Simulation summary

Task: estimate the binary-encounter-Bethe (BEB) theory on Hartree-Fock orbitals with an ωB97M-V threshold result for gaseous BCl2(hfac) (name: dichloro(hexafluoroacetylacetonato)borane) (remark: not checked against measurements).
Answer: total ionisation cross section σ_ion for 12 eV electrons 0.136 Å², total ionisation cross section σ_ion for 15 eV electrons 1.40 Å², total ionisation cross section σ_ion for 20 eV electrons 4.22 Å², total ionisation cross section σ_ion for 30 eV electrons 10.5 Å², total ionisation cross section σ_ion for 50 eV electrons 17.7 Å² and total ionisation cross section σ_ion for 70 eV electrons 20.4 Å²

Task: estimate the binary-encounter-Bethe (BEB) theory on G0W0 levels//ωB97X-D3(BJ) result for gaseous GaO (name: gallium monoxide) (remark: not checked against measurements).
Answer: total ionisation cross section σ_ion for 12 eV electrons 0.275 Å², total ionisation cross section σ_ion for 15 eV electrons 1.01 Å², total ionisation cross section σ_ion for 20 eV electrons 2.10 Å², total ionisation cross section σ_ion for 30 eV electrons 3.44 Å², total ionisation cross section σ_ion for 50 eV electrons 4.68 Å² and total ionisation cross section σ_ion for 70 eV electrons 5.04 Å²

Q: What does binary-encounter-Bethe (BEB) theory on G0W0 levels//ωB97X-D3(BJ) give for gaseous HCOCl (name: formyl chloride) (remark: not checked against measurements)?
A: The total ionisation cross section σ_ion for 12 eV electrons is 0.0119 Å², the total ionisation cross section σ_ion for 15 eV electrons is 0.613 Å², the total ionisation cross section σ_ion for 20 eV electrons is 1.94 Å², the total ionisation cross section σ_ion for 30 eV electrons is 4.14 Å², the total ionisation cross section σ_ion for 50 eV electrons is 6.14 Å² and the total ionisation cross section σ_ion for 70 eV electrons is 6.68 Å².

Task: estimate the binary-encounter-Bethe (BEB) theory on G0W0 levels//ωB97X-D3(BJ) result for gaseous AlH2(CF3) (name: dihydrido(trifluoromethyl)aluminium) (remark: not checked against measurements).
Answer: total ionisation cross section σ_ion for 12 eV electrons 0.0152 Å², total ionisation cross section σ_ion for 15 eV electrons 0.525 Å², total ionisation cross section σ_ion for 20 eV electrons 2.07 Å², total ionisation cross section σ_ion for 30 eV electrons 4.84 Å², total ionisation cross section σ_ion for 50 eV electrons 7.43 Å² and total ionisation cross section σ_ion for 70 eV electrons 8.32 Å²

Task: estimate the binary-encounter-Bethe (BEB) theory on G0W0 levels//ωB97X-D3(BJ) result for gaseous GeH2Et2 (name: diethylgermane) (remark: not checked against measurements).
Answer: total ionisation cross section σ_ion for 12 eV electrons 0.472 Å², total ionisation cross section σ_ion for 15 eV electrons 2.31 Å², total ionisation cross section σ_ion for 20 eV electrons 6.33 Å², total ionisation cross section σ_ion for 30 eV electrons 12.0 Å², total ionisation cross section σ_ion for 50 eV electrons 16.1 Å² and total ionisation cross section σ_ion for 70 eV electrons 16.7 Å²

Q: What does binary-encounter-Bethe (BEB) theory on G0W0 levels//ωB97X-D3(BJ) give for gaseous PdOBr (name: bromooxopalladium) (remark: not checked against measurements)?
A: The total ionisation cross section σ_ion for 12 eV electrons is 0.596 Å², the total ionisation cross section σ_ion for 15 eV electrons is 2.16 Å², the total ionisation cross section σ_ion for 20 eV electrons is 4.72 Å², the total ionisation cross section σ_ion for 30 eV electrons is 8.02 Å², the total ionisation cross section σ_ion for 50 eV electrons is 10.6 Å² and the total ionisation cross section σ_ion for 70 eV electrons is 11.2 Å².

Task: estimate the binary-encounter-Bethe (BEB) theory on G0W0 levels//ωB97X-D3(BJ) result for gaseous AlH2(NH2) (name: amidodihydridoaluminium) (remark: not checked against measurements).
Answer: total ionisation cross section σ_ion for 12 eV electrons 0.302 Å², total ionisation cross section σ_ion for 15 eV electrons 1.28 Å², total ionisation cross section σ_ion for 20 eV electrons 3.00 Å², total ionisation cross section σ_ion for 30 eV electrons 5.15 Å², total ionisation cross section σ_ion for 50 eV electrons 6.61 Å² and total ionisation cross section σ_ion for 70 eV electrons 6.76 Å²

Task: estimate the binary-encounter-Bethe (BEB) theory on G0W0 levels//ωB97X-D3(BJ) result for gaseous Si2H6 (name: disilane) (remark: not checked against measurements).
Answer: total ionisation cross section σ_ion for 12 eV electrons 0.194 Å², total ionisation cross section σ_ion for 15 eV electrons 1.61 Å², total ionisation cross section σ_ion for 20 eV electrons 4.20 Å², total ionisation cross section σ_ion for 30 eV electrons 7.52 Å², total ionisation cross section σ_ion for 50 eV electrons 9.38 Å² and total ionisation cross section σ_ion for 70 eV electrons 9.35 Å²

Task: estimate the binary-encounter-Bethe (BEB) theory on G0W0 levels//ωB97X-D3(BJ) result for gaseous CH2ClCH2Cl (name: 1,2-dichloroethane) (remark: not checked against measurements).
Answer: total ionisation cross section σ_ion for 12 eV electrons 0.145 Å², total ionisation cross section σ_ion for 15 eV electrons 1.47 Å², total ionisation cross section σ_ion for 20 eV electrons 4.27 Å², total ionisation cross section σ_ion for 30 eV electrons 8.31 Å², total ionisation cross section σ_ion for 50 eV electrons 11.6 Å² and total ionisation cross section σ_ion for 70 eV electrons 12.2 Å²

Task: estimate the binary-encounter-Bethe (BEB) theory on G0W0 levels//ωB97X-D3(BJ) result for gaseous BH(iPr)2 (name: diisopropylborane) (remark: not checked against measurements).
Answer: total ionisation cross section σ_ion for 12 eV electrons 0.331 Å², total ionisation cross section σ_ion for 15 eV electrons 2.32 Å², total ionisation cross section σ_ion for 20 eV electrons 7.09 Å², total ionisation cross section σ_ion for 30 eV electrons 14.0 Å², total ionisation cross section σ_ion for 50 eV electrons 19.4 Å² and total ionisation cross section σ_ion for 70 eV electrons 20.4 Å²

Q: What does binary-encounter-Bethe (BEB) theory on G0W0 levels//ωB97X-D3(BJ) give for gaseous SiFCl2I (name: dichlorofluoroiodosilane) (remark: not checked against measurements)?
A: The total ionisation cross section σ_ion for 12 eV electrons is 0.450 Å², the total ionisation cross section σ_ion for 15 eV electrons is 2.27 Å², the total ionisation cross section σ_ion for 20 eV electrons is 5.77 Å², the total ionisation cross section σ_ion for 30 eV electrons is 10.6 Å², the total ionisation cross section σ_ion for 50 eV electrons is 14.2 Å² and the total ionisation cross section σ_ion for 70 eV electrons is 14.8 Å².

Q: What does binary-encounter-Bethe (BEB) theory on G0W0 levels//ωB97X-D3(BJ) give for gaseous GeCl3(OSiH3) (name: trichloro(siloxy)germane) (remark: not checked against measurements)?
A: The total ionisation cross section σ_ion for 12 eV electrons is 0.000834 Å², the total ionisation cross section σ_ion for 15 eV electrons is 1.85 Å², the total ionisation cross section σ_ion for 20 eV electrons is 6.26 Å², the total ionisation cross section σ_ion for 30 eV electrons is 12.4 Å², the total ionisation cross section σ_ion for 50 eV electrons is 17.2 Å² and the total ionisation cross section σ_ion for 70 eV electrons is 18.1 Å².

Q: What does binary-encounter-Bethe (BEB) theory on G0W0 levels//ωB97X-D3(BJ) give for gaseous AlBr3(SMe2) (name: tribromo(dimethyl sulfide)aluminium) (remark: not checked against measurements)?
A: The total ionisation cross section σ_ion for 12 eV electrons is 1.42 Å², the total ionisation cross section σ_ion for 15 eV electrons is 5.34 Å², the total ionisation cross section σ_ion for 20 eV electrons is 11.7 Å², the total ionisation cross section σ_ion for 30 eV electrons is 19.7 Å², the total ionisation cross section σ_ion for 50 eV electrons is 25.1 Å² and the total ionisation cross section σ_ion for 70 eV electrons is 25.5 Å².

Task: estimate the binary-encounter-Bethe (BEB) theory on Hartree-Fock orbitals with an ωB97M-V threshold result for gaseous PN (name: phosphorus mononitride) (remark: not checked against measurements).
Answer: total ionisation cross section σ_ion for 12 eV electrons 0.0106 Å²

Q: What does binary-encounter-Bethe (BEB) theory on G0W0 levels//ωB97X-D3(BJ) give for gaseous CoHCl (name: chlorohydridocobalt) (remark: not checked against measurements)?
A: The total ionisation cross section σ_ion for 12 eV electrons is 0.177 Å², the total ionisation cross section σ_ion for 15 eV electrons is 1.18 Å², the total ionisation cross section σ_ion for 20 eV electrons is 2.84 Å², the total ionisation cross section σ_ion for 30 eV electrons is 5.01 Å², the total ionisation cross section σ_ion for 50 eV electrons is 6.78 Å² and the total ionisation cross section σ_ion for 70 eV electrons is 7.21 Å².

Task: estimate the binary-encounter-Bethe (BEB) theory on Hartree-Fock orbitals with an ωB97M-V threshold result for gaseous SnHCl3 (name: trichlorohydridotin) (remark: not checked against measurements).
Answer: total ionisation cross section σ_ion for 12 eV electrons 0.0104 Å² and total ionisation cross section σ_ion for 15 eV electrons 1.18 Å²

Q: What does binary-encounter-Bethe (BEB) theory on G0W0 levels//ωB97X-D3(BJ) give for gaseous CrF2 (name: chromium difluoride) (remark: not checked against measurements)?
A: The total ionisation cross section σ_ion for 12 eV electrons is 0.0973 Å², the total ionisation cross section σ_ion for 15 eV electrons is 0.425 Å², the total ionisation cross section σ_ion for 20 eV electrons is 1.63 Å², the total ionisation cross section σ_ion for 30 eV electrons is 3.41 Å², the total ionisation cross section σ_ion for 50 eV electrons is 5.18 Å² and the total ionisation cross section σ_ion for 70 eV electrons is 5.94 Å².

Task: estimate the binary-encounter-Bethe (BEB) theory on G0W0 levels//ωB97X-D3(BJ) result for gaseous GaF2 (name: gallium difluoride) (remark: not checked against measurements).
Answer: total ionisation cross section σ_ion for 12 eV electrons 0.0763 Å², total ionisation cross section σ_ion for 15 eV electrons 0.257 Å², total ionisation cross section σ_ion for 20 eV electrons 1.21 Å², total ionisation cross section σ_ion for 30 eV electrons 2.73 Å², total ionisation cross section σ_ion for 50 eV electrons 4.41 Å² and total ionisation cross section σ_ion for 70 eV electrons 5.11 Å²

Task: estimate the binary-encounter-Bethe (BEB) theory on G0W0 levels//ωB97X-D3(BJ) result for gaseous NbCl5(thf) (name: pentachloro(tetrahydrofuran)niobium) (remark: not checked against measurements).
Answer: total ionisation cross section σ_ion for 12 eV electrons 0.847 Å², total ionisation cross section σ_ion for 15 eV electrons 5.04 Å², total ionisation cross section σ_ion for 20 eV electrons 13.1 Å², total ionisation cross section σ_ion for 30 eV electrons 24.2 Å², total ionisation cross section σ_ion for 50 eV electrons 32.9 Å² and total ionisation cross section σ_ion for 70 eV electrons 34.5 Å²

Task: estimate the binary-encounter-Bethe (BEB) theory on G0W0 levels//ωB97X-D3(BJ) result for gaseous GaCl2(dmae) (name: dichloro(2-dimethylaminoethoxo)gallium) (remark: not checked against measurements).
Answer: total ionisation cross section σ_ion for 12 eV electrons 0.590 Å², total ionisation cross section σ_ion for 15 eV electrons 3.03 Å², total ionisation cross section σ_ion for 20 eV electrons 8.19 Å², total ionisation cross section σ_ion for 30 eV electrons 15.8 Å², total ionisation cross section σ_ion for 50 eV electrons 22.4 Å² and total ionisation cross section σ_ion for 70 eV electrons 23.9 Å²

Task: estimate the binary-encounter-Bethe (BEB) theory on Hartree-Fock orbitals with an ωB97M-V threshold result for gaseous CrO2(OH)(OiPr) (name: hydroxo(isopropoxo)dioxochromium) (remark: not checked against measurements; its ionization threshold is unsure).
Answer: total ionisation cross section σ_ion for 12 eV electrons 0.105 Å², total ionisation cross section σ_ion for 15 eV electrons 0.625 Å², total ionisation cross section σ_ion for 20 eV electrons 3.33 Å², total ionisation cross section σ_ion for 30 eV electrons 8.32 Å², total ionisation cross section σ_ion for 50 eV electrons 13.3 Å² and total ionisation cross section σ_ion for 70 eV electrons 15.0 Å²

Task: estimate the binary-encounter-Bethe (BEB) theory on G0W0 levels//ωB97X-D3(BJ) result for gaseous RuOF3 (name: trifluorooxoruthenium) (remark: not checked against measurements).
Answer: total ionisation cross section σ_ion for 12 eV electrons 0.0273 Å², total ionisation cross section σ_ion for 15 eV electrons 0.266 Å², total ionisation cross section σ_ion for 20 eV electrons 1.77 Å², total ionisation cross section σ_ion for 30 eV electrons 4.67 Å², total ionisation cross section σ_ion for 50 eV electrons 7.70 Å² and total ionisation cross section σ_ion for 70 eV electrons 8.96 Å²

Task: estimate the binary-encounter-Bethe (BEB) theory on G0W0 levels//ωB97X-D3(BJ) result for gaseous BS (name: boron monosulfide) (remark: not checked against measurements).
Answer: total ionisation cross section σ_ion for 12 eV electrons 0.180 Å², total ionisation cross section σ_ion for 15 eV electrons 1.13 Å², total ionisation cross section σ_ion for 20 eV electrons 2.63 Å², total ionisation cross section σ_ion for 30 eV electrons 4.43 Å², total ionisation cross section σ_ion for 50 eV electrons 5.58 Å² and total ionisation cross section σ_ion for 70 eV electrons 5.63 Å²

Task: estimate the binary-encounter-Bethe (BEB) theory on G0W0 levels//ωB97X-D3(BJ) result for gaseous GeF3(NH2) (name: aminotrifluorogermane) (remark: not checked against measurements).
Answer: total ionisation cross section σ_ion for 12 eV electrons 0.00511 Å², total ionisation cross section σ_ion for 15 eV electrons 0.219 Å², total ionisation cross section σ_ion for 20 eV electrons 1.46 Å², total ionisation cross section σ_ion for 30 eV electrons 4.14 Å², total ionisation cross section σ_ion for 50 eV electrons 6.94 Å² and total ionisation cross section σ_ion for 70 eV electrons 8.03 Å²